r2SCAN+rVV10, for the best-conducting or the mean polarisation predicts that ScTi₂N (space group Cmmm) (remark: above a zero of ε1 at 0.87 eV that is too damped to count) has a first plasmon energy Ep (best-conducting or mean polarisation) of 13.47 eV.

DFT-r2SCAN gives the ZnInGaSe₄ (100) surface (space group I4̄) a surface energy per unit area of 0.5 J/m2.

DFT-r2SCAN predicts that CaAl12O19 (space group P63mc) has a B0 of 202 GPa.

DFT-r2SCAN predicts that CaCu₂SiSeS₃ (space group Cm) has a density of 3.78 g/cc, an energy relative to competing phases of 48 meV atom⁻¹ and a cohesive energy of 4.19 eV atom⁻¹.

DFT-r2SCAN predicts that a (411) slab of cadmium diarsenide (CdAs₂) (space group I4₁22) has a surface energy per unit area of 0.6 J/m2.

Boltzmann equation in the hybrid HSE06 predicts that wolframite-type ScNbO4 (space group P2/c) has a κC/(κP + κC) at 300 K (phonon BTE, HSE06) of 5.98 %, a κL,max/κL,min at 300 K (HSE06, BTE) of 1.83, a phonon thermal conductivity κph in the direction where it is lowest, from the Boltzmann equation with HSE06 at 300 K of 5.90 W/mK, a mean relative phonon linewidth at 300 K (HSE06) of 1.8 % and an average lattice thermal conductivity at 300 K (HSE06) of 8.5 W/mK.

Boltzmann equation in the hybrid HSE06 gives CaY₂Se₂S₂ (space group P2/m) (temperature: 300) a HSE06-BTE ⟨κl⟩ at 300 K of 5.19 W/mK, a phonon thermal conductivity κph in the direction where it is lowest, from the Boltzmann equation with HSE06 at 300 K of 3.11 W/mK, a κL,max/κL,min at 300 K (HSE06, BTE) of 2.17, a phonon ⟨Γ/ω⟩ at 300 K (HSE06, BTE) of 1.14 % and a κC/(κP + κC) at 300 K (phonon BTE, HSE06) of 2.48 %.

r2SCAN+rVV10 gives ThP₂S₆ (space group P4₂/m) a formation energy from the elements of -1.0 eV atom⁻¹.

r2SCAN+rVV10 predicts that CaLaGa₃S₇ (space group P2₁) has a density of 3.59 g/cc, an energy relative to competing phases of 22 meV atom⁻¹ and a cohesive energy of 4.56 eV atom⁻¹.

DFT-PBEsol predicts that MgHf₄N₅ (space group I4/m) has a formation energy from the elements of -1.8 eV atom⁻¹.

Meep, on r2SCAN gives Sc2ZrN3 (space group Immm) a WGP extinction ratio at 365 nm of 8.8 dB and a WGP transmittance at 365 nm of 79 %.

DFT-r2SCAN predicts that the LaHS (101̄0) surface (space group P6₃/mmc) has a VBM depth below vacuum of 5.5 eV.

DFT-r2SCAN gives ScGaO₃ (space group P6₃cm) a B0 of 198 GPa.

DFT-r2SCAN gives Mg₂InSbN₄ (space group Pmn2₁) a magnetic moment of 0.0 μB/atom.

DFT-HSE06 predicts that wurtzite GaN (space group P63mc) has a calculated band gap of 3.2 eV. As measured, it has a band gap of 3.4 eV (hexagonal).

r2SCAN, with HSE06's ε∞ gives Ag₂MnGeS₄ (space group I4̄) a maximum phonon frequency ω_max at Γ (with NAC) of 401 cm⁻¹.